Computed values

Ir₄Ru₅Nb₄ [I4/m], 193Ir Mössbauer spectroscopy by r2SCAN → Ir Mössbauer isomer shift with respect to iridium metal 0.82 mm/s